{"compound": "InAg3I6", "space_group": "C2, monoclinic", "system": "(11-1) surface", "method": "r²SCAN+rVV10", "remark": "perhaps lowered by a distortion", "surface energy [J/m2]": 0.24}